Calculated properties

With optB86b-vdW, we obtain for a 5-layer WSe2 slab with the stacking sequence AbA BcB AbA BaB AcA (site letters run upward through the stack, cations lowercase and anions uppercase) (remark: not checked against measurements) a lattice const. (fixed to the 1L value) of 3.297 Å, an interlayer binding energy Eb per interface of 24.98 meV/Å^2, an electrostatic potential difference (vacuum above minus vacuum below) of -50.7 mV and an out-of-plane 2D polarisation (positive upwards) of -0.449 pC/m.
Calculations on the reaction MoO(OH)Cl2* + H* → MoOCl2* + H2O* on Mo(110) with RPBE//rev-vdW-DF2 (remark: this method puts whole depositions too far uphill) yield a ΔE of reaction with adsorbates at infinite separation of 0.72 eV.